MoNi3 [Pmmn], -1.2% biaxial strain in the (010) plane
functional: HSE06
electronic density of states near the Fermi level (within about 0.2 eV): 0.473 states/eV per atom
strain energy: 4.984 meV/atom
average in-plane normal stress (+ tensile, − compressive): -5.945 GPa

cubic V6GePb [Pm-3, No. 200], at p = 6 GPa
functional: r2SCAN
electronic density of states near the Fermi level (within about 0.2 eV): 1.433 states/eV per atom

hexagonal V2In2C [P6_3/mmc, No. 194]
functional: r2SCAN
electronic density of states near the Fermi level (within about 0.2 eV): 0.575 states/eV per atom

monoclinic HfZr2S3Te3 [Cm, No. 8], at p = 1.5 GPa
functional: r2SCAN+D3(BJ)
electronic density of states near the Fermi level (within about 0.2 eV): 0.152 states/eV per atom

Ni3Sb4 [C2/m], at 7.5 GPa
functional: LDA
electronic density of states near the Fermi level (within about 0.2 eV): 0.454 states/eV per atom

Fe4Pt3Mn [Pmmm]
functional: r2SCAN
electronic density of states near the Fermi level (within about 0.2 eV): 0.567 states/eV per atom
DOS spin polarization near E_F: -46.68 %
Hill shear modulus: 60.63 GPa
Young's modulus (Voigt–Reuss–Hill average): 163.9 GPa
max. atomic spin moment m_s: 3.879 μ_B
ν_H: 0.352

La4Au3Ag [Pmm2]
functional: HSE06
electronic density of states near the Fermi level (within about 0.2 eV): 0.567 states/eV per atom

CuCN2 [R-3m], -1.5% uniaxial strain along [0001]
functional: r2SCAN+D3(BJ)
electronic density of states near the Fermi level (within about 0.2 eV): 0.474 states/eV per atom
avg. Fermi velocity v_F: 3.995 10⁵ m/s